Calculations on a C atom (in CH4AlO; bonded to 3 H and Al) of the adsorbed product of the step O-AlMe2* + H2O → O-AlMe(OH)* + CH4 (earlier: AlMe3 monomer binds at O-H and loses Me as CH4) on low-cristobalite SiO2 (101) facet terminated by single silanols at 4.9/nm² (coverage 0.61 per nm²) with PBEsol ΔSCF on r²SCAN+rVV10 geometries (remark: its lab check passed, but had no case like this; the product may have lower forms) yield a core-level C 1s binding energy (from the vacuum level of the adsorbate-free surface, calibrated to one measured line) of 289.21 eV.